Calculated properties

According to r²SCAN+rVV10, Ca2BN5 (space group C2/m, No. 12) has a magnetic moment per atom of 0.00 μ_B/atom.
According to r²SCAN, RhSn4 (space group Im-3m) has a magnetic moment per atom of 0.00 μ_B/atom.
According to r²SCAN, Ag3Sb (space group Cmcm, No. 63) has a magnetic moment per atom of 0.00 μ_B/atom.
According to r²SCAN, AlMgBO4 (space group I-4, No. 82) has a magnetic moment per atom of 0.00 μ_B/atom.
According to PBE, Cs4SnO4 (space group C2/c) has a magnetic moment per atom of 0.00 μ_B/atom.
According to r²SCAN+rVV10, rock salt DyS (remark: 4f moments left out) has a magnetic moment per atom of 0.00 μ_B/atom.
According to r²SCAN, RhTl2F5 (space group P4/mmm, No. 123) has a magnetic moment per atom of 0.00 μ_B/atom.
At the r²SCAN level, Zr2Mg (space group I4/mmm, No. 139) shows a magnetic moment per atom of 0.00 μ_B/atom.
According to PBE, PdK2Cl6 (space group I4/m, No. 87) has a magnetic moment per atom of 0.00 μ_B/atom.
At the r²SCAN level, Al2Cd2Te5 (space group P1, No. 1) shows a magnetic moment per atom of 0.00 μ_B/atom.
According to PBE, SnTe2S6 (space group P-31m, No. 162) has a magnetic moment per atom of 0.00 μ_B/atom.
According to r²SCAN+U, Fe2CsF7 (space group Amm2, No. 38) has a magnetic moment per atom of 0.00 μ_B/atom.
At the r²SCAN level, NbLaO4 (space group I41/amd, No. 141) shows a magnetic moment per atom of 0.00 μ_B/atom.
At the r²SCAN+rVV10 level, CdSbAsO6 (space group P312) shows a magnetic moment per atom of 0.00 μ_B/atom.
According to PBE, Ta2WMoC3 (space group P3m1) has a magnetic moment per atom of 0.00 μ_B/atom.
At the HSE06 level, Be2SiO4 (space group I-42d) shows a magnetic moment per atom of 0.00 μ_B/atom.
At the r²SCAN level, Cu2BaO3 (space group Cmmm, No. 65) shows a magnetic moment per atom of 0.00 μ_B/atom.
According to r²SCAN, HfTl2F6 (space group Fm-3m, No. 225) has a magnetic moment per atom of 0.00 μ_B/atom.
According to r²SCAN+rVV10, BiBa2O3I (space group P21, No. 4) has a magnetic moment per atom of 0.00 μ_B/atom.
At the r²SCAN level, cubic quadruple perovskite Mn7PrO12 (remark: 4f moments left out) shows a magnetic moment per atom of 1.40 μ_B/atom.
At the r²SCAN level, MnLiTe2 (space group I-42d, No. 122) shows a magnetic moment per atom of 1.00 μ_B/atom.
According to r²SCAN, TaBa2O3N (space group Cmcm, No. 63) has a magnetic moment per atom of 0.00 μ_B/atom.
At the r²SCAN+rVV10 level, BiAuCs (space group Imma, No. 74) shows a magnetic moment per atom of 0.00 μ_B/atom.
At the r²SCAN+rVV10 level, BeMg2As2 (space group I-42d, No. 122) shows a magnetic moment per atom of 0.00 μ_B/atom.